r2SCAN gives Ag2MoO4 [Fd-3m] a net magnetic moment μ of 0.00 Bohr magnetons per atom. r2SCAN gives HfTiO4 [C2] a net magnetic moment μ of 0.00 Bohr magnetons per atom. r2SCAN gives hexagonal C<sub>3</sub>CaPd [P6/mmm] a net magnetic moment μ of 0.00 Bohr magnetons per atom. r2SCAN predicts that monoclinic As<sub>2</sub>Se<sub>3</sub>Y<sub>4</sub> [C2/m] has a net magnetic moment μ of 0.00 Bohr magnetons per atom. r2SCAN gives cubic DyNaO<sub>8</sub>Pd<sub>6</sub> [Pm-3] (remark: 4f moments left out) a net magnetic moment μ of 0.00 Bohr magnetons per atom. HSE06 predicts that orthorhombic HgO<sub>4</sub>Si<sub>2</sub> [Imma] has a net magnetic moment μ of 0.00 Bohr magnetons per atom. r2SCAN+D4 gives monoclinic BiO<sub>2</sub>SSb [P2<sub>1</sub>/m] a net magnetic moment μ of 0.00 Bohr magnetons per atom. r2SCAN+rVV10 predicts that monoclinic As<sub>2</sub>S<sub>2</sub>Se [P2<sub>1</sub>/c] has a net magnetic moment μ of 0.00 Bohr magnetons per atom. r2SCAN+rVV10 predicts that Cs2HgInBi2 [Ibam] has a net magnetic moment μ of 0.00 Bohr magnetons per atom. r2SCAN predicts that orthorhombic AlBiO<sub>3</sub> [Cmc2<sub>1</sub>] has a net magnetic moment μ of 0.00 Bohr magnetons per atom. r2SCAN predicts that Nb2CP [P63/mmc] has a net magnetic moment μ of 0.00 Bohr magnetons per atom. r2SCAN predicts that HfFeSi [Pnma] has a net magnetic moment μ of 0.67 Bohr magnetons per atom. r2SCAN gives Li5AuO4 [C2/m] a net magnetic moment μ of 0.00 Bohr magnetons per atom. PBEsol gives rhombohedral N<sub>2</sub>SmZr [R-3m] (remark: 4f moments left out) a net magnetic moment μ of 0.00 Bohr magnetons per atom. r2SCAN predicts that tetragonal AuCo<sub>8</sub> [I4/mmm] has a net magnetic moment μ of 1.65 Bohr magnetons per atom. r2SCAN predicts that trigonal AlLaO<sub>6</sub>Te [P-31c] has a net magnetic moment μ of 0.00 Bohr magnetons per atom.